crystal  symmetry  case  functional  remark  result
atomic H adsorbed on α-cristobalite SiO2(101) with 4.9 NH2 per nm²  -  coverage of 0.61 nm⁻²  r²SCAN+rVV10  the surface is metastable, as it has a lower form  deformation energy of the surface 0.72 eV; interaction energy of the deformed adsorbate and surface -0.87 eV; nonlocal dispersion term of the adsorption energy -0.11 eV; zero-point energy change on adsorption 0.32 eV; highest harmonic wavenumber of the adsorbate 2974 cm-1
monoclinic InGaZnO4  P2/m, monoclinic  vacancy on the In sublattice, Ga and Zn ordered in rows, charge 0, spin 1/2, on the In site with 6 O at a mean 2.19 Å, about C1 symmetry, nucleus: Ga with 4 O at 1.80 to 1.97 Å, 2.31 Å from the atom with the most spin  DD-PBE0 on HSE06 geometries  the state is in doubt  quadrupole coupling eQVzz/h of ⁶⁹Ga 34.6 MHz; net spin on the atom (in its Voronoi cell) -0.002 electrons
gas-phase dissociative electron attachment e⁻ + AlCl(OiPr) → AlCl + OiPr⁻  -  -  PBE0-D3(BJ)//ωB97X-D3(BJ)  not checked against measurements  thermochemical threshold energy at 0 K 1.21 eV
H loss from cyclo[CH2CH2CH2CHCH]* to the surface, giving cyclo[CH2CH2CHCHCH]* + H*, on Mo(321)  -  -  rev-vdW-DF2  this method missed its lab check  activation barrier from the adsorbed reactant 0.24 eV; energy of the transition state relative to the gas-phase reactant -1.65 eV
Si at the (10-12)[1-210] symmetric tilt grain boundary of hcp Ru  -  solute on the Ru site 2.9 Å away from the interface plane, boundary area of 0.69 nm² per solute atom  DFT (r2SCAN)  this method missed its lab check  segregation energy from a substitutional site in bulk Ru (negative if bound) -0.31 eV
cubic TiN  Fm-3m, cubic  vacancy-mediated migration of Fe, substituting for Ti, as a complex with a vacant Ti site  DFT (r2SCAN)  this method missed its lab check  activation energy of diffusion at a fixed vacancy concentration 3.18 eV
ZrCp(NMe2)3 adsorbed on bare Cu2O(111)  -  coverage 0.81 per nm², intact  r²SCAN+rVV10  partly dissociated, with a bond stretched by over 18%; distant slab atoms move, so it may depend on the cell's size; the surface is metastable, as it has a lower form  shortest bond from adsorbate Zr to surface O 2.11 Å; shortest bond from adsorbate N to surface Cu 1.96 Å; largest change in Zr-N bond length on adsorption 0.386 Å; largest change in Zr-C bond length on adsorption 0.123 Å; largest change in C-N bond length on adsorption 0.037 Å
reaction Ru(dmbd)(CO)2* → Ru(dmbd)(CO)* + CO* on Ru/Si-terminated CsCl-type RuSi(110)  -  dmbd: 2,3-dimethylbutadiene  RPBE//rev-vdW-DF2  -  activation barrier from the adsorbed reactant 0.17 eV
O interstitial in a Mo(110)/monoclinic HfO2(010)/Mo(110) stack  -  1.5 Å from the outermost electrode layer at interface 1, areal density 9.4×10¹³ cm⁻²  hybrid DFT (HSE06)  one site in one model  number of Bader electrons that the electrode gains from the defect -0.98; Bader charge of the O atom -1.37 e
gas-phase protolysis Mo(N(CH3)2)4 + CH3OH → Mo(N(CH3)2)3(CH3O) + HN(CH3)2  -  -  PW6B95-D3(BJ)//ωB97X-D3(BJ)  the same calculation in ωB97M-V missed its lab check on activation energies  activation enthalpy at 298 K (from separated reactants, singlet path) 13.2 kJ/mol
zinc-blende BN  -  C dopant on a B site, ground-state configuration in each charge state  DFT (r2SCAN)  not checked against measurements  transition level above valence band (+1/-1) 4.53 eV; pressure coefficient of the transition level's height above the valence band (+1/-1) 15 meV/GPa; pressure coefficient of the transition level's depth below the conduction band (+1/-1) -11 meV/GPa
adsorbed S atom on amorphous HfO2 (6.7 OH/nm²)  -  coverage of 0.84 nm⁻²  RPBE-D3//r²SCAN+rVV10  not checked against measurements; one small patch, and a learned potential made the glass; a bond of the surface opens  adsorption energy (negative if bound) -1.93 eV
fluorinated (10-10) facet of wurtzite-phase ZnO carrying 11.9 F per square nanometre  -  top Zn atom (originally bonded to 4 F and 1 O) carrying 1 NMe3, surface unit cell of 1.34 nm²  r²SCAN+rVV10  a state may be metastable; the surface is metastable, as it has a lower form  Bader charge of the Zn atom 1.39 e; total Bader charge of the ligands 0.18 e; outward displacement of the Zn atom 0.47 Å; length of the Zn atom's shortest bond to the surface 1.99 Å; number of the Zn atom's remaining bonds to the surface 4
α-Al2O3  -  complex of a C dopant on an Al site and a C dopant on an Al site, ground-state configuration in each charge state  hybrid DFT (HSE06)  not checked against measurements  transition level above valence band (+3/+2) 0.29 eV; pressure coefficient of the transition level's height above the valence band (+3/+2) -15 meV/GPa; pressure coefficient of the transition level's depth below the conduction band (+3/+2) 66 meV/GPa
O⁻ formation from gaseous SiOCl2 by electron-induced ion-pair dissociation, leaving SiCl2⁺  -  -  B2GP-PLYP-D3(BJ)//ωB97X-D3(BJ)  not checked against measurements  thermochemical threshold energy at 0 K 13.59 eV
6L-WSe2 in the AbA–BcB–CaC–AbA–BcB–CaC stacking configuration  -  anion positions in capital letters, lowest atomic plane first  rev-vdW-DF2 with spin-orbit coupling  not checked against measurements  share of the valence band maximum on layer 6 from the bottom 99 %; conduction band minimum relative to the vacuum above (at 0.56 of the way from Γ to K) -4.302 eV; share of the conduction band minimum on layer 1 from the bottom 27 %; share of the conduction band minimum on layer 2 from the bottom 38 %; share of the conduction band minimum on layer 3 from the bottom 24 %; share of the conduction band minimum on layer 4 from the bottom 9 %
rutile TiO2 with 1 Mg for Ti and 1 O vacancy in 8 formula units  -  lowest arrangement found, (101) film clamped to the lattice of MoO2, space group P1, the ideal rutile cell's axes  r²SCAN+rVV10  not checked against measurements; for one orientation of the dopants; undoped rutile TiO2 comes out much too soft; includes local shifts around the defects  mean polar displacement of Ti along a 0.007 Å; mean polar displacement of Ti along b 0.017 Å; mean polar displacement of Ti along c 0.076 Å
clean hexagonal La2O3(0001)  -  O atom (in C2H3O2; bonded to C, and to 2 La of the surface; one of 2 alike) of reacted acetic acid (split into C2H3O2 (on La) and H (on O)), surface coverage 0.83 nm⁻²  PBEsol ΔSCF on r²SCAN+rVV10 geometries  not checked against measurements; other products may be lower; a little less sure, as it converged slowly  core-level O 1s binding-energy shift (relative to O bonded to C in gaseous AcOH) -1.91 eV
the gas-phase dissociative ionization e⁻ + GaMe2(StBu) → GaMe2 + StBu⁺ (rearranged) + 2 e⁻  -  -  PBE0-D3(BJ)//ωB97X-D3(BJ)  not checked against measurements  thermochemical threshold energy at 0 K 9.85 eV
amorphous Al2O3 between TiN(001) electrodes  -  Al atom (bonded to 4 O at 1.86 to 1.99 Å and 1 N at 1.92 Å; 2.1 Å into the amorphous Al2O3 from the electrode's outer plane) in a stack  LAK ΔSCF on r²SCAN geometries  atoms' shifts narrowly missed their lab check; one small model of the interface; the stack has a lower, rebuilt form; the oxide's binding energies are probably too high  core-level Al 2p binding energy (from the Fermi level, calibrated to one measured line) 76.04 eV
Ir(111)-(2×2)-O (θ = 1/4, fcc sites)  -  surface Ir atom (bonded to O and 9 Ir, and to In of the adsorbate; 1.2 Å below the adsorbate-free surface's top heavy atom; one of 3 alike) beside intact adsorbed InMe3, surface coverage 0.98 nm⁻²  PBEsol ΔSCF on r²SCAN+rVV10 geometries  its lab check passed, but had no case like this; at best metastable, as a reacted form is lower  core-level Ir 4f7/2 binding energy (from the Fermi level, calibrated to one measured line) 60.71 eV; core-level Ir 4f7/2 binding-energy shift (relative to the substrate's own line) -0.10 eV
the gas-phase dissociative electron attachment e⁻ + RhCp(C2Me2)(CO) → Rh(C2Me2)(CO) + Cp⁻  -  C2Me2: 2-butyne  ωB97M-V//ωB97X-D3(BJ)  not checked against measurements  thermochemical threshold energy at 0 K 1.58 eV
Si  Fd-3m  interstitial Zn at the 90° Shockley partial, Burgers vector 1/6⟨112⟩, line along ⟨110⟩, glide plane (111), core structure: glide set, with the double-period reconstruction, one defect per 15.4 Å of line  dielectric-dependent r²SCAN hybrid on r²SCAN geometries  the same calculation in r2SCAN missed its lab check  binding energy to the dislocation (positive if they attract, Fermi level at mid-gap, charge 0 at the core and +1 in the bulk) 1.06 eV
amorphous In-Ga-Zn oxide (In:Ga:Zn = 5:1:3)  -  Zn atom (bonded to 4 O; 2.29 Å from the defect) at interstitial H (charge +1; as a hydroxyl; nearest metals Zn at 2.3 Å, In at 2.6 Å, In at 2.7 Å, In at 2.7 Å and Zn at 3.0 Å)  DFT (r2SCAN)  such values missed their lab check; a learned potential made the glass; the sign means little, as η is near 1  quadrupole coupling C_Q of ⁶⁷Zn 15.5 MHz; field-gradient asymmetry η 0.94
product complex of the gas-phase ligand exchange Pt(CH3)3Cp + AlH3 → PtH(CH3)3 + AlH2Cp  -  total electron spin 0  r²SCAN-D4//ωB97X-D3(BJ)  not checked against measurements  enthalpy at 298 K relative to the separated reactants -156.8 kJ/mol
interstitial H in amorphous Ga-Zn oxide (Ga:Zn = 2:1)  -  168-atom sample no. 3  DD-PBE0 + transition-state theory with r²SCAN prefactors  a learned potential made the glass; the activation energy is too high, to judge by measurements  log10 of the defect's diffusivity in cm²/s (at 100 °C, Fermi level at the conduction band minimum, with trapping at charge -1) -28.1; log10 of the defect's diffusivity in cm²/s (at 200 °C, Fermi level at the conduction band minimum, with trapping at charge -1) -22.3; log10 of the defect's diffusivity in cm²/s (at 300 °C, Fermi level at the conduction band minimum, with trapping at charge -1) -18.5; log10 of the defect's diffusivity in cm²/s (at 400 °C, Fermi level at the conduction band minimum, with trapping at charge -1) -15.8
tetragonal (P42/nmc) ZrO2 with N on 3.12% of the anion sites and H on 3.12% of the anion sites  -  no applied stress or strain, modeled with a Zr32O60N2H2 cell  r²SCAN+rVV10  -  density 6.063 g/cm³; effective polar phonon frequency 226 cm-1
complexation equilibrium [Ni(H2O)6]²⁺ + SO3²⁻ ⇌ [Ni(SO3)(H2O)5] + H2O in water  -  ligand, in any protonation state: sulfite  PBE0-D3(BJ)/SMD//B3LYP-D4 with no outer waters  the same calculation in ωB97M-V/SMD missed its lab check; the method's mean absolute error on like measurements is 8.8 log units  log10 of the binding constant at 25 °C 17.7
ZrF4 (β polymorph), (100) surface  -  reaction ZrH4* → Zr vacancy + ZrH4(g) at a top Zr atom (originally bonded to 6 F), surface unit cell of 1.54 nm²  HSE06-D3(BJ)//r²SCAN+rVV10  not checked against measurements  desorption energy of the etch product 3.99 eV
the aqueous cleavage of the Si-C bond of Si(OH)3-CH3 (a cluster model of a low-k organosilicate) by acid hydrolysis with H3O⁺  -  3 further explicit waters, etchant at 1 mol/L, dissociative path  ωB97M-V/SMD//B3LYP-D4  this method missed its lab check; probably too high, as the hydronium must stay beside the bond  gas-phase electronic part of the Gibbs energy barrier at 25 °C 70.0 kJ/mol; continuum solvation part of the Gibbs energy barrier at 25 °C 46.3 kJ/mol; zero-point part of the Gibbs energy barrier at 25 °C 3.3 kJ/mol; thermal enthalpy part of the Gibbs energy barrier at 25 °C -5.1 kJ/mol; entropic (-TΔS) part of the Gibbs energy barrier at 25 °C 62.6 kJ/mol
the gas-phase dissociation InCl2(OMe) → InCl2 + OCH3  -  -  ωB97M-V//ωB97X-D3(BJ)  not checked against measurements  bond dissociation energy at 0 K 2.84 eV
cubic SiC (3C, F-43m) with 3.7% of the carbon atoms replaced by antimony (1.8×10²¹ cm⁻³)  -  non-SOC calculation, ordered array of neutral impurities, host at its undoped r2SCAN lattice constants  HSE06 on r²SCAN geometries  not checked against measurements  Fermi level above the conduction band edge (undoped host with as many electrons in rigid bands) 0.728 eV; density of states at the Fermi level (undoped host with as many electrons in rigid bands) 4.2e+21 per eV per cm³